At the r²SCAN level, intermetallic YPdBi (P63mc) shows a ΔHf of -0.96 eV/atom.